Simulation summary

Calculations on MnIrSe [F-43m, no. 216] with r²SCAN yield a maximum local magnetic moment of 3.85 μ_B, a saturation magnetic polarisation Js of 0.00 T, an unsigned degree of spin polarisation at EF of 0.00 % and an E(lowest non-FM order) − E(FM) of -32 meV per magnetic atom.
Calculations on K3BaTa2W2O12 [Pn-3m] with r²SCAN yield a maximum local magnetic moment of 0.06 μ_B, a saturation magnetic polarisation Js of 0.02 T and an unsigned degree of spin polarisation at EF of 5 %.